First-principles data

Formula & Case & Functional & Remark & Result \\
\hline
Si(100)-(2×1), with one H on each dimer atom, carrying the product of Mo(cht)(CO)3 → Mo(cht)(CO)2* + CO & H2 adsorbed, 1.18 nm² cell & transition-state theory on r2SCAN+rVV10 & not checked against measurements & base-10 logarithm of the Arrhenius A factor for non-dissociative desorption in s⁻¹ at 250 °C 12.2; log10 of the molecular desorption rate constant in s⁻¹ at 150 °C 12.6; log10 of the molecular desorption rate constant in s⁻¹ at 250 °C 12.5; log10 of the molecular desorption rate constant in s⁻¹ at 350 °C 12.4; log10 of the molecular desorption rate constant in s⁻¹ at 450 °C 12.4 \\
amorphous Ta2O5 with 4.7 OH per nm² & MoCl5 adsorbed on a full inhibitor layer of butanethiol (bound by BuSH + OH* → C4H9S* + H2O; 3.1 per nm²), 1.27 nm² cell & transition-state theory on r2SCAN+rVV10 & not checked against measurements; one patch of a glass that a learned potential made; other bonds change too; the slab has a lower form; with estimated vibrations & base-10 logarithm of the Arrhenius A factor for non-dissociative desorption in s⁻¹ at 400 °C 17.4; log10 of the molecular desorption rate constant in s⁻¹ at 550 °C 9.6 \\
Cu (111), bare & tricarbonyl(trimethylenemethane)ruthenium adsorbed on a full inhibitor layer of hexafluoroacetylacetone (enol) (bound by Hhfac → C5HO2F6* + ½ H2; 2.7 per nm²), less one molecule per cell,, slab cell with a surface area of 1.48 nm² & transition-state theory on r2SCAN+rVV10 & not checked against measurements; the inhibitors move aside, over an unknown barrier; with estimated vibrations & base-10 logarithm of the Arrhenius A factor for non-dissociative desorption in s⁻¹ at 250 °C 18.1; log10 of the molecular desorption rate constant in s⁻¹ at 150 °C 2.8; log10 of the molecular desorption rate constant in s⁻¹ at 250 °C 5.7; log10 of the molecular desorption rate constant in s⁻¹ at 350 °C 7.7 \\
clean C54-TiSi2(001) surface & MoCl5 adsorbed on a full inhibitor layer of 3-hexyne (bound by hexyne → C6H9* + H*; 2.6 per nm²), slab cell with a surface area of 1.57 nm² & transition-state theory on r2SCAN+rVV10 & not checked against measurements; the adsorbed precursor has a lower state, perhaps behind a barrier; the slab has a lower form; with estimated vibrations & base-10 logarithm of the Arrhenius A factor for non-dissociative desorption in s⁻¹ at 400 °C 19.4 \\
amorphous HfO2 film surface with an areal OH density of 6.7/nm² & (cyclopentadienyl)tris(dimethylamido)hafnium adsorbed on a full inhibitor layer of 1,3-dimethylimidazol-2-ylidene (bound by IMe + H* → C5H9N2*; 0.8 per nm²), slab cell with a surface area of 1.19 nm² & transition-state theory on r2SCAN+rVV10 & not checked against measurements; it binds more strongly between the inhibitors; one patch of a glass that a learned potential made; with estimated vibrations & base-10 logarithm of the Arrhenius A factor for non-dissociative desorption in s⁻¹ at 250 °C 23.0; log10 of the molecular desorption rate constant in s⁻¹ at 150 °C 7.4; log10 of the molecular desorption rate constant in s⁻¹ at 250 °C 10.4; log10 of the molecular desorption rate constant in s⁻¹ at 350 °C 12.4 \\
W (110), bare & HfCl4 adsorbed on a full inhibitor layer of 1,3-dimethylimidazol-2-ylidene (bound by IMe → C5H7N2* + ½ H2; 3.4 per nm²), slab cell with a surface area of 1.48 nm² & transition-state theory on r2SCAN+rVV10 & not checked against measurements; with estimated vibrations & base-10 logarithm of the Arrhenius A factor for non-dissociative desorption in s⁻¹ at 250 °C 18.3 \\
amorphous MoO3 with 4.1 OH per nm² (a model of molybdenum's native oxide), carrying the product of O-H* + Ru(EtCp)(dmpd) → O-Ru(EtCp)* + Hdmpd & H2 adsorbed, 1.46 nm² cell & transition-state theory on r2SCAN+rVV10 & not checked against measurements; one patch of a glass that a learned potential made; the precursor's own reaction is doubtful & base-10 logarithm of the Arrhenius A factor for non-dissociative desorption in s⁻¹ at 250 °C 12.5; log10 of the molecular desorption rate constant in s⁻¹ at 150 °C 12.6; log10 of the molecular desorption rate constant in s⁻¹ at 250 °C 12.6; log10 of the molecular desorption rate constant in s⁻¹ at 350 °C 12.5; log10 of the molecular desorption rate constant in s⁻¹ at 450 °C 12.5 \\
methylated amorphous SiO2 (a model of SiOCH), with 2.8 Si-CH3 and 1.4 OH per nm², carrying the product of O-H* + Mo(C6H6)2 → O-Mo(C6H6)(C6H6·H)* & H2 adsorbed, slab cell with a surface area of 1.45 nm² & transition-state theory on r2SCAN+rVV10 & not checked against measurements; one patch of a glass that a learned potential made; the slab may have a lower form & base-10 logarithm of the Arrhenius A factor for non-dissociative desorption in s⁻¹ at 250 °C 12.5; log10 of the molecular desorption rate constant in s⁻¹ at 150 °C 12.9; log10 of the molecular desorption rate constant in s⁻¹ at 250 °C 12.8; log10 of the molecular desorption rate constant in s⁻¹ at 350 °C 12.8; log10 of the molecular desorption rate constant in s⁻¹ at 450 °C 12.7 \\